zinc-blende GeSi [F-43m], Zn on Si's site by DD-RSH-CAM => minimum Zn–Ge interatomic distance in charge state 0 2.37 angstrom, displacement of Zn from the lattice site in charge state 0 0.02 angstrom, minimum Zn–Ge interatomic distance in charge state -1 2.38 angstrom, displacement of Zn from the lattice site in charge state -1 0.02 angstrom, minimum Zn–Ge interatomic distance in charge state -2 2.38 angstrom, displacement of Zn from the lattice site in charge state -2 0.04 angstrom